DFT results

We ran PET-MAD-S 1.6 (machine-learned potential) on TaIrSi (No. 216) ((001) biaxial strain, ε = -0.75%) and found that its mean phonon thermal conductivity κph at a temperature of 300 K is 60.14 W/(m K), its lattice thermal conductivity perpendicular to the c axis at 300 K is 59.29 W/(m K), its lattice thermal conductivity κL along c at 300 K is 61.82 W/(m K) and its isotopically pure lattice thermal conductivity κ_pure at 300 K, averaged over x, y and z is 60.72 W/(m K).

When RbLaHgBr₆ (No. 149) (1 GPa) is calculated with HSE06, the unit-cell parameter a is 7.430 angstrom, the c is 7.128 angstrom, the ρ is 4.407 g/cm³, the mean nearest-neighbour (NN) spacing is 2.892 angstrom and the average nearest-neighbor distance at the 6-coordinate Rb site is 3.374 angstrom.

We ran HSE06 on cubic CdO₂ ((110) biaxial strain, ε = -3.6%) and found that its theoretical direct gap Eg,dir is 3.133 eV, its E(ε) − E(0) is 17.76 meV atom⁻¹ and its mean biaxial stress (tension positive) is -6.310 GPa.

When Cu₂InAlSeS₃ (No. 1) is calculated with HSE06, the theoretical Eg is 1.92 eV.

We ran r2SCAN on BaHBrCl (Pm) (-0.5% biaxial strain in the (001) plane) and found that its E(ε) − E(0) is 0.203 meV atom⁻¹.

We ran r2SCAN on Fe₃Co₄Ga (No. 123) and found that its lowest ω_opt(Γ) (< 0 if imaginary) is 161.6 cm-1.

When Mg₂Cd₃SeTe₄ (No. 160) ((10-10) plane strained biaxially by +2.4%, remaining dimensions unchanged) is calculated with PET-MAD-S 1.6 (machine-learned potential) (remark: without LO-TO splitting), the top zone-centre optical mode is 288 cm-1.

When ZrWFe₂ (No. 123) is calculated with PET-OMat-S (machine-learned potential), the second-order elastic constant C44 is 50.09 GPa, the ν (Hill average) is 0.385, the longitudinal wave speed cL in a polycrystal is 4.835 km/s, the shear sound speed (polycrystalline) is 2.090 km/s and the Debye temperature from elastic constants is 286.6 K.

When MoWAl4 (Cmmm) is calculated with PET-MAD-S 1.6 (machine-learned potential) (remark: without LO-TO splitting), the top zone-centre optical mode is 358 cm-1.

When PbSi₄C₅ (No. 44) is calculated with AK13, the electron effective mass is 0.42 m_e.

Experiment gives CaF2 (fluorite, Fm-3m) a band gap of 12.2 eV (low temperature). When cotunnite-type CaF₂ is calculated with HSE06, the theoretical Eg is 10.02 eV.

When Ru₂CuPtO₈ (No. 71) ((100) biaxial strain, ε = -1%) is calculated with r2SCAN-L, the density of states within about 0.4 eV of the Fermi energy is 0.623 states/eV per atom.

We ran OFR2 on TiTaO₄ (No. 109) and found that its net magnetic moment μ is 0.17 μB/atom.

We ran AM05 on WMo2CoRu (Fmm2) and found that its density of states within about 0.4 eV of the Fermi energy is 1.057 states/eV per atom.

When LiYS₂ (No. 122) is calculated with LDA (remark: doubtful), the reciprocal of the direction-averaged inverse hole effective mass is 2.175 m_e.

When MgCdCu₂O₄ (No. 160) is calculated with HSE06, the maximum spin magnetic moment on a single atom is 0.769 μB.